compound, symmetry, case, theory, result
HfVO4, Pmc21, "+1% uniaxial strain along [001], other dimensions held", r2SCAN meta-GGA, density of states within about 0.4 eV of the Fermi level 0.140 states/eV per atom; spin polarisation near the Fermi level 98.28 %; largest spin moment on one atom 1.060 μB
ordered Hf0.5Zr0.5NbW, Pmma, at the lattice parameters of HfZrV2W2, r2SCAN meta-GGA, density of states within about 0.4 eV of the Fermi level 0.708 states/eV per atom